solid Re(C10H15)(CO)3 (C10H15 has SMILES CC1=C(C)CC(C)=C(C)[CH-]1), molecular crystal, space group P21/c, Z = 4 in the primitive cell, hypothetical structure based on the Mn analogue by rev-vdW-DF2 → mean bond length ⟨d(Re–C)⟩ 2.182 Å, shortest intermolecular d(O···H) 2.48 Å, shortest intermolecular carbon–carbon contact distance 3.36 Å, shortest intermolecular d(O···C) 3.13 Å, shortest intermolecular d(Re···C) 4.35 Å